r2SCAN predicts that NiZr2As2 in P63/mmc, hexagonal has a superconducting temperature at other mu star (0.10) of 0.00 K and a superconducting temperature at other mu star (0.16) of 0.00 K.